Computed values

α-cristobalite SiO2(101) surface with 4.9 single silanol groups/nm², reaction O-W(NtBu)2(NMe2)* + H2S → O-W(NtBu)2(SH)* + HNMe2 (co-reactant's ligand exchange; following O-H* + W(NtBu)2(NMe2)2 → O-W(NtBu)2(NMe2)* + HNMe2; the grafted W is bonded to one O of the surface), 1.63 nm² cell by transition-state theory on r2SCAN+rVV10 (remark: this method missed its lab check on barriers; a lower path may exist) -> base-10 log of the elementary-step rate constant, in s⁻¹, from the adsorbed initial state at 300 °C 4.1, base-10 log of the elementary-step rate constant, in s⁻¹, from the adsorbed initial state at 400 °C 5.3
bare GaN(10-10) surface, surface Ga atom (bonded to 4 N, and to Ga of the adsorbate; 1.1 Å below the adsorbate-free surface's top heavy atom) beside reacted GaMe3 (split into CH3Ga (on Ga and N) and 2 × CH3 (on Ga)), coverage 1.01 per nm² by PBEsol ΔSCF on r2SCAN+rVV10 geometries (remark: its lab check passed, but had no case like this; other products may be lower) -> Ga 2p3/2 core-level shift with respect to the substrate line 0.12 eV
Mo(CO)6 adsorbed on bare monoclinic HfO2(001), coverage 0.95 per nm², intact by RPBE-D3//r2SCAN+rVV10 (remark: not checked against measurements; the surface is metastable, as it has a lower form; a bond of the surface opens) -> adsorption energy E_ads (negative = exothermic) -1.28 eV
IrCl3* dissociation to IrCl2* + Cl* on C2H5/Ir(111) with 4.8 C2H5 species/nm², 1.03 nm² cell by rev-vdW-DF2 (remark: this method missed its lab check on clean surfaces' barriers; the layer rearranges into a higher form than its reference, and a lower one may exist) -> activation energy from the adsorbed reactant 0.35 eV, apparent activation energy relative to the gas-phase reactant -3.32 eV, coverage-induced shift of the transition-state energy from its clean-surface value, both relative to the gas phase 1.01 eV
bare β-Si3N4(10-10), surface N atom (bonded to 3 Si; 2.0 Å below the adsorbate-free surface's top heavy atom; one of 3 alike) beside intact adsorbed EtOH, coverage 0.76 per nm² by r2SCAN+rVV10 (remark: a bond of the surface opens) -> N-Si bond length (min) 1.75 Å, longest N–Si bond 1.77 Å
HfZrO4 in Pc, Sr on Hf's site next to Ta on Hf's site, polar orthorhombic phase, Hf and Zr in alternate (001) planes, charge -2, spin 1/2, about C1 symmetry, nucleus: O with 1 Ta at 2.04 Å, 1 Zr at 2.13 Å and 1 Hf at 2.14 Å, 2.04 Å from the atom with the most spin by HSE -> atomic p spin population ρ_p (PAW sphere) 0.004 electrons